- RhScZn₂ (I4/mmm, No. 139): GGA-PBEsol compression modulus 133 GPa
- Ge8S3Se4Te (R3m): GGA-PBEsol (remark: doubtful: it relaxed to a cell whose proportions differ from the given one's by over 8%) compression modulus 49 GPa
- Nb₃W₅ (Im3̄m, No. 229): r²SCAN compression modulus 263 GPa
- NbS₂Se₆W₃ (P3m1, No. 156): rVV10 compression modulus 52 GPa
- ordered In₀.₂Al₀.₈P₀.₂As₀.₈ (R3m, No. 160): GGA-PBEsol compression modulus 71 GPa
- AlCu₄GaScTi (P4/mmm, No. 123): PET-OMAD-S (machine-learned potential) compression modulus 118 GPa
- GaHNaSb (P3m1, No. 156): SevenNet-l3i5+D3(BJ) (machine-learned potential) compression modulus 30 GPa
- ordered Ga₀.₄Al₀.₆As (R3m, No. 160): GGA-PBEsol compression modulus 71 GPa